Boltzmann equation in r2SCAN gives MgCuAgGeTe4 (I-4, #82) (temperature: 300) a direction-averaged lattice contribution to the thermal conductivity at 300 K from Boltzmann transport theory at the r2SCAN level of 2.43 W/m-K, a lowest principal lattice thermal conductivity at 300 K from the phonon Boltzmann equation with r2SCAN force constants of 2.29 W/m-K, a κ_ph anisotropy ratio (max/min, 300 K, r2SCAN-BTE) of 1.09, an average phonon broadening relative to mode frequency at 300 K from the BTE with the r2SCAN functional of 2.34 % and an off-diagonal fraction κ_OD/κ_L at 300 K (BTE, r2SCAN) of 2.81 %.

r²SCAN predicts that the (11-20) surface of Ta2IrAl3 (P63/mmc) has an E_surf of 2.27 J/m2.

r²SCAN gives the (210) face of Rh2Ge (Fm-3m, #225) an E_surf of 1.65 J/m2.

r²SCAN gives VAl (Fd-3m) a K_0 of 112 GPa.